At the scalar-relativistic ωB97M-V level, an isolated neutral O–Ge atom pair (lowest-energy state found, with respect to the isolated atoms) (remark: not checked against measurements) shows a pair potential V(r) at r = 1 Å of 30.98 eV, a pair potential V(r) at r = 1.1 Å of 13.88 eV, a pair potential V(r) at r = 1.2 Å of 3.786 eV, a pair potential V(r) at r = 1.3 Å of -1.927 eV and a pair potential V(r) at r = 1.4 Å of -4.952 eV.

According to scalar-relativistic PBE0, an isolated neutral B–Tc atom pair (lowest-energy state found, with respect to the isolated atoms) (remark: not checked against measurements) has a pair potential V(r) at r = 0.4 Å of 868.6 eV, a pair potential V(r) at r = 0.45 Å of 625.9 eV, a pair potential V(r) at r = 0.5 Å of 462.4 eV, a pair potential V(r) at r = 0.6 Å of 265.9 eV, a pair potential V(r) at r = 0.7 Å of 156.4 eV and a pair potential V(r) at r = 0.8 Å of 91.51 eV.

According to scalar-relativistic LDA, an isolated neutral Be–Cs atom pair (lowest-energy state found, with respect to the isolated atoms) (remark: not checked against measurements) has a pair potential V(r) at r = 0.9 Å of 84.86 eV, a pair potential V(r) at r = 1 Å of 59.32 eV, a pair potential V(r) at r = 1.1 Å of 41.64 eV, a pair potential V(r) at r = 1.2 Å of 29.12 eV, a pair potential V(r) at r = 1.3 Å of 20.32 eV and a pair potential V(r) at r = 1.4 Å of 14.23 eV.

At the scalar-relativistic CCSD(T) level, an isolated pair of neutral C and V atoms (lowest electronic state found, relative to the separate atoms) (remark: not checked against measurements) shows a pair potential V(r) at r = 0.1 Å of 10057.5 eV, a pair potential V(r) at r = 0.125 Å of 7050.5 eV, a pair potential V(r) at r = 0.15 Å of 5185.2 eV, a pair potential V(r) at r = 0.2 Å of 3031.0 eV, a pair potential V(r) at r = 0.25 Å of 1888.7 eV and a pair potential V(r) at r = 0.3 Å of 1241.7 eV.

According to scalar-relativistic PBE0, an isolated neutral Cd–Ba atom pair (lowest-energy state found, with respect to the isolated atoms) (remark: not checked against measurements) has a pair potential V(r) at r = 1.4 Å of 57.56 eV, a pair potential V(r) at r = 1.5 Å of 40.16 eV, a pair potential V(r) at r = 1.6 Å of 28.37 eV, a pair potential V(r) at r = 1.8 Å of 14.64 eV, a pair potential V(r) at r = 2 Å of 7.871 eV and a pair potential V(r) at r = 2.2 Å of 4.396 eV.

At the scalar-relativistic LDA level, an isolated neutral Ne–Xe atom pair (lowest-energy state found, with respect to the isolated atoms) (remark: the same calculation in r2SCAN missed its lab check on noble gases' repulsion below 80 eV) shows a pair potential V(r) at r = 0.2 Å of 9608.0 eV, a pair potential V(r) at r = 0.25 Å of 5919.0 eV, a pair potential V(r) at r = 0.3 Å of 3926.7 eV, a pair potential V(r) at r = 0.35 Å of 2740.3 eV, a pair potential V(r) at r = 0.4 Å of 1953.4 eV and a pair potential V(r) at r = 0.45 Å of 1412.3 eV.

At the scalar-relativistic r2SCAN level, an isolated neutral Li–Ar atom pair (lowest-energy state found, with respect to the isolated atoms) (remark: not checked against measurements) shows a pair potential V(r) at r = 3.25 Å of 0.042 eV.

At the scalar-relativistic PBE0 level, an isolated pair of neutral Sr and Nb atoms (lowest electronic state found, relative to the separate atoms) (remark: not checked against measurements) shows a pair potential V(r) at r = 2.2 Å of 0.768 eV, a pair potential V(r) at r = 2.4 Å of -0.194 eV and a pair potential V(r) at r = 2.6 Å of -0.679 eV.

According to scalar-relativistic r2SCAN, an isolated pair of neutral Li and Pd atoms (lowest electronic state found, relative to the separate atoms) (remark: not checked against measurements) has a pair potential V(r) at r = 1.4 Å of 2.360 eV, a pair potential V(r) at r = 1.5 Å of 0.923 eV, a pair potential V(r) at r = 1.6 Å of -0.049 eV and a pair potential V(r) at r = 1.8 Å of -1.169 eV.

At the scalar-relativistic MP2 level, an isolated pair of neutral Si and Ba atoms (lowest electronic state found, relative to the separate atoms) (remark: not checked against measurements) shows a pair potential V(r) at r = 1.2 Å of 75.60 eV, a pair potential V(r) at r = 1.3 Å of 51.86 eV, a pair potential V(r) at r = 1.4 Å of 35.06 eV, a pair potential V(r) at r = 1.5 Å of 23.40 eV, a pair potential V(r) at r = 1.6 Å of 15.42 eV and a pair potential V(r) at r = 1.8 Å of 6.313 eV.

According to scalar-relativistic LDA, an isolated neutral Zn–Au atom pair (lowest-energy state found, with respect to the isolated atoms) (remark: not checked against measurements) has a pair potential V(r) at r = 0.35 Å of 8231.1 eV, a pair potential V(r) at r = 0.4 Å of 5614.0 eV, a pair potential V(r) at r = 0.45 Å of 3959.8 eV, a pair potential V(r) at r = 0.5 Å of 2845.5 eV, a pair potential V(r) at r = 0.6 Å of 1493.5 eV and a pair potential V(r) at r = 0.7 Å of 823.0 eV.

At the scalar-relativistic PBE0 level, an isolated pair of neutral Fe and Cs atoms (lowest electronic state found, relative to the separate atoms) (remark: not checked against measurements) shows a pair potential V(r) at r = 0.7 Å of 669.2 eV, a pair potential V(r) at r = 0.8 Å of 412.3 eV, a pair potential V(r) at r = 0.9 Å of 253.4 eV, a pair potential V(r) at r = 1 Å of 156.3 eV, a pair potential V(r) at r = 1.1 Å of 99.25 eV and a pair potential V(r) at r = 1.2 Å of 65.00 eV.

According to scalar-relativistic CCSD(T), an isolated neutral Cr–La atom pair (lowest-energy state found, with respect to the isolated atoms) (remark: not checked against measurements) has a pair potential V(r) at r = 0.4 Å of 3986.7 eV, a pair potential V(r) at r = 0.45 Å of 2851.3 eV, a pair potential V(r) at r = 0.5 Å of 2038.8 eV, a pair potential V(r) at r = 0.6 Å of 1095.9 eV, a pair potential V(r) at r = 0.7 Å of 640.7 eV and a pair potential V(r) at r = 0.8 Å of 394.4 eV.

According to scalar-relativistic MP2, an isolated neutral Zr–I atom pair (lowest-energy state found, with respect to the isolated atoms) (remark: not checked against measurements) has a pair potential V(r) at r = 0.8 Å of 622.2 eV, a pair potential V(r) at r = 0.9 Å of 395.3 eV, a pair potential V(r) at r = 1 Å of 262.4 eV, a pair potential V(r) at r = 1.1 Å of 178.4 eV, a pair potential V(r) at r = 1.2 Å of 122.4 eV and a pair potential V(r) at r = 1.4 Å of 57.93 eV.

At the scalar-relativistic ωB97M-V level, an isolated neutral Ti–Kr atom pair (lowest-energy state found, with respect to the isolated atoms) (remark: not checked against measurements) shows a pair potential V(r) at r = 0.6 Å of 783.1 eV, a pair potential V(r) at r = 0.7 Å of 487.0 eV, a pair potential V(r) at r = 0.8 Å of 311.4 eV, a pair potential V(r) at r = 0.9 Å of 201.0 eV, a pair potential V(r) at r = 1 Å of 131.5 eV and a pair potential V(r) at r = 1.1 Å of 88.44 eV.

According to scalar-relativistic PBE0, an isolated pair of neutral Li and Ne atoms (lowest electronic state found, relative to the separate atoms) (remark: not checked against measurements) has a pair potential V(r) at r = 0.25 Å of 483.3 eV, a pair potential V(r) at r = 0.3 Å of 326.1 eV, a pair potential V(r) at r = 0.35 Å of 232.6 eV, a pair potential V(r) at r = 0.4 Å of 174.7 eV, a pair potential V(r) at r = 0.45 Å of 137.3 eV and a pair potential V(r) at r = 0.5 Å of 111.0 eV.